Task: estimate the PBEsol result for Zr substituting for Ca in LiCaCu4 (Cmmm) (under +0.5% of biaxial strain in the (100) plane ({11-20} on the underlying hexagonal axes), 16.7% Zr).
Answer: density of states within about 0.4 eV of the Fermi energy 0.458 states/eV per atom

Q: What does PBE give for an Ag dopant on a Zn site in NiZnSn$_2$ (P$\bar{3}$m1, No. 164) (25% Ag-doped, under -2% (0001) epitaxial strain)?
A: The density of states within about 0.4 eV of the Fermi energy is 0.407 states/eV per atom.

Task: estimate the PBEsol result for a Sc dopant on a Zr site in ordered Hf$_{0.5}$Zr$_{0.5}$N (P$\bar{6}$m2, No. 187) (1 in every 9 substituted).
Answer: density of states within about 0.4 eV of the Fermi energy 0.247 states/eV per atom

Q: What does GFN1-xTB (tight binding) give for GeSi$_3$C$_3$Sn (P3m1, No. 156)?
A: The density of states within about 0.4 eV of the Fermi energy is 0.097 states/eV per atom.

Q: What does PBE give for a neutral Cu-on-Al antisite in AlCu (R-3m) (32-atom cell)?
A: The density of states within about 0.4 eV of the Fermi energy is 0.354 states/eV per atom.

Task: estimate the PBEsol result for an In dopant on an Ir site in TiIrO$_4$ (Cmmm, No. 65) (1 in every 4 substituted).
Answer: density of states within about 0.4 eV of the Fermi energy 0.363 states/eV per atom

Task: estimate the PBEsol result for neutral Ti on the Si site in FeB-type TiSi (Pnma, No. 62) (32-site supercell).
Answer: density of states within about 0.4 eV of the Fermi energy 0.546 states/eV per atom

Task: estimate the rev-vdW-DF2 result for a neutral W vacancy (next to 5 S and 1 Se) in NbW3S5Se3 (Cm) (24-atom cell) (remark: doubtful).
Answer: density of states within about 0.4 eV of the Fermi energy 0.444 states/eV per atom

Q: What does r²SCAN+rVV10 give for a B dopant on a C site in Zr$_2$CSn MAX phase (1 in every 8 substituted)?
A: The density of states within about 0.4 eV of the Fermi energy is 0.360 states/eV per atom.

Task: estimate the r2SCAN result for WTi$_3$Si$_2$Ge$_2$ (Pm, No. 6).
Answer: density of states within about 0.4 eV of the Fermi energy 0.540 states/eV per atom

Q: What does LAK give for CuCo$_2$S$_4$ (Fd$\bar{3}$m, No. 227)?
A: The density of states within about 0.4 eV of the Fermi energy is 0.443 states/eV per atom.

Q: What does LDA give for a nanosheet of Nb$_2$CS$_2$?
A: The density of states within about 0.4 eV of the Fermi energy is 0.266 states/eV per atom.

Q: What does PW91 give for WTaGeSi$_3$ (P4mm, No. 99)?
A: The density of states within about 0.4 eV of the Fermi energy is 0.238 states/eV per atom.

Q: What does r²SCAN+SOC give for Re substituting for W (next to 4 V and 4 W) in NbVW2 (P2/m) (12.5% Re)?
A: The density of states within about 0.4 eV of the Fermi energy is 0.693 states/eV per atom.

Task: estimate the PW91 result for an As dopant on a Si site (next to 4 Hf and 4 Si) in HfSi$_2$ (C2/c, No. 15) (1 in every 20 substituted).
Answer: density of states within about 0.4 eV of the Fermi energy 0.281 states/eV per atom

Q: What does LDA give for a neutral Ti-site vacancy in h-TiAl$_2$ (36-site supercell)?
A: The density of states within about 0.4 eV of the Fermi energy is 0.517 states/eV per atom.

Task: estimate the PBEsol result for a W dopant on a Nb site in Cr3Si-type Nb$_3$Al (1 in every 24 substituted).
Answer: density of states within about 0.4 eV of the Fermi energy 1.229 states/eV per atom

Q: What does rSCAN give for a neutral Nb-site vacancy in TiTa$_2$NbC$_4$ (P2/m, No. 10) (32-site supercell)?
A: The density of states within about 0.4 eV of the Fermi energy is 0.249 states/eV per atom.

Q: What does optB86b-vdW give for HfCoNiSi$_2$ (I$\bar{4}$m2, No. 119)?
A: The density of states within about 0.4 eV of the Fermi energy is 0.629 states/eV per atom, the DOS spin polarization near E$_F$ is 0.76 % and the maximum local spin moment is 0.379 μ_B.

Q: What does PBEsol give for a B dopant on a N site (site 1 of 3) in ordered Zr$_{0.2}$Ti$_{0.8}$N (R$\bar{3}$m, No. 166) (doped with 5% boron)?
A: The density of states within about 0.4 eV of the Fermi energy is 0.374 states/eV per atom.

Q: What does PBEsol give for a Ga dopant on a Si site in PbSiGe$_2$ (P$\bar{4}$m2, No. 115) (doped with 12.5% gallium)?
A: The density of states within about 0.4 eV of the Fermi energy is 0.157 states/eV per atom.

Task: estimate the r2SCAN result for a neutral Pt vacancy in PtPdSi (I-4m2) (24-atom cell).
Answer: density of states within about 0.4 eV of the Fermi energy 0.390 states/eV per atom

Task: estimate the PBE result for Fe$_2$NiGaN (P4/mmm, No. 123).
Answer: density of states within about 0.4 eV of the Fermi energy 0.726 states/eV per atom, DOS spin polarization near E$_F$ -39.13 % and maximum local spin moment 1.824 μ_B

Q: What does rSCAN give for SrCuP (P6$_3$/mmc, No. 194)?
A: The density of states within about 0.4 eV of the Fermi energy is 0.089 states/eV per atom.

Q: What does PBE give for LaSbRu2O6 (R3) (remark: doubtful: the average over energy may be far from the value at the Fermi level itself, and can even change the other way)?
A: The density of states within about 0.4 eV of the Fermi energy is 0.646 states/eV per atom.

Q: What does r2SCAN give for neutral N on the C site (next to 3 Hf and 3 Ti) in ordered Hf$_{1.5}$Ti$_{0.5}$CN (R3m, No. 160) (32-site supercell)?
A: The density of states within about 0.4 eV of the Fermi energy is 0.265 states/eV per atom.

Q: What does PBE give for a Cu dopant on a Mn site (next to 2 N) in Mn$_6$Ga$_2$CN (P4/mmm, No. 123) (doped with 8.33% copper)?
A: The density of states within about 0.4 eV of the Fermi energy is 0.743 states/eV per atom, the DOS spin polarization near E$_F$ is -26.49 %, the net spin magnetic moment per cell is 14.36 μ_B and the maximum local spin moment is 1.844 μ_B.

Task: estimate the PBE result for In substituting for Si (site 2 of 2) in SnSi2Ge3 (P3m1) (1 in 8).
Answer: density of states within about 0.4 eV of the Fermi energy 0.140 states/eV per atom

Task: estimate the AM05 result for a nanosheet of PdTa$_2$S$_3$TeSe$_2$.
Answer: density of states within about 0.4 eV of the Fermi energy 0.224 states/eV per atom

Q: What does LAK give for TaWS$_2$Se$_2$ (P3m1, No. 156) (remark: doubtful: the average over energy may be far from the value at the Fermi level itself, and can even change the other way)?
A: The density of states within about 0.4 eV of the Fermi energy is 0.331 states/eV per atom.

Q: What does optB88-vdW give for TaWMo2S8 (P3m1)?
A: The density of states within about 0.4 eV of the Fermi energy is 0.186 states/eV per atom.

Q: What does LDA give for a neutral Cu-site vacancy in NaCuAs (P6$_3$/mmc, No. 194) (24-site supercell) (remark: doubtful)?
A: The density of states within about 0.4 eV of the Fermi energy is 0.583 states/eV per atom.